First-principles data

formula & space group & theory & formation energy per atom [eV/atom] \\
\hline
Sc2SnSb & R-3m & DFT (r2SCAN) & -0.78 \\